* orthorhombic Si2CN4 (No. 41), -0.5% uniaxial strain parallel to [010]: r2SCAN+rVV10 energy relative to the unstrained cell 0.404 meV/atom, uniaxial stress, positive in tension -1.972 GPa
* tetragonal YInOSe2 (No. 129): MACE-MPA-0 (machine-learned potential) (remark: without LO-TO splitting) top optical phonon 452 cm-1
* orthorhombic-I ZrO2, under +4.5% shear between [010] and [001]: GW (G₀W₀@r2SCAN) calculated band gap 5.29 eV; vs expt.: ZrO2 (phase not stated): band gap 5.8 eV (gate oxide)
* NiAsO2 (P1), spins alternating (110) planes: HSE06 hybrid DFT largest spin moment on one atom 1.672 μB
* Ba2FeTaO6 (P4/mmm), on the lattice of Sr2FeTaO6: TPSS density of states within about 0.2 eV of the Fermi level 0.243 states/eV per atom, spin polarisation near the Fermi level -47.52 %, largest spin moment on one atom 3.333 μB
* LaYIr2Zn (Pmmn), at 6 GPa: BEEF-vdW density of states within about 0.4 eV of the Fermi level 0.576 states/eV per atom
* trigonal Fe3Co4Pt3 (No. 156): DFT (PBEsol) density of states within about 0.2 eV of the Fermi level 1.004 states/eV per atom, spin polarisation near the Fermi level -62.50 %, largest spin moment on one atom 2.744 μB
* tetragonal Ba4Zn6TlInSn8 (No. 121): r2SCAN meta-GGA energy of formation -0.44 eV/atom
* hcp Ta: MACE-MPA-0 (machine-learned potential) energy relative to the Pm-3n structure 275.4 meV/atom
* trigonal Ba2MnO3 (No. 164): DFT (PBEsol) largest spin moment on one atom 4.243 μB
* orthorhombic Mg3ErTe4 (No. 65): PET-OMat-S (machine-learned potential) lowest optical phonon at the zone centre (negative if imaginary) 40.46 cm⁻¹
* monoclinic Ni2AgAuSe8 (No. 12): r2SCAN meta-GGA mean distance from the Ag site to its 4 nearest neighbours 2.559 Å
* rhombohedral Hg2Zn5S5Se2 (No. 160), (0001)-plane biaxial strain: +1.6%: MACE-MPA-0 (machine-learned potential) volume 23.6 Å³/atom
* tetragonal Fe2Rh5Pt (No. 139), +3% biaxial strain parallel to (001), zero out-of-plane strain: r2SCAN meta-GGA density of states within about 0.2 eV of the Fermi level 0.820 states/eV per atom, spin polarisation near the Fermi level -8.99 %, largest spin moment on one atom 3.424 μB, energy relative to the unstrained cell 37.01 meV/atom, mean in-plane stress, positive in tension 13.59 GPa
* rhombohedral CaTcF6 (No. 148), (0001)-plane biaxial strain: -1%: DFT (PBEsol) energy relative to the unstrained cell 0.589 meV/atom, mean in-plane stress, positive in tension -0.402 GPa
* Sc3GaAl2N6 (Cm), -1.6% uniaxial strain along [001]: SCAN hole mass (harmonic mean over directions) 0.608 m_e, energy relative to the unstrained cell 2.772 meV/atom, uniaxial stress, positive in tension -4.115 GPa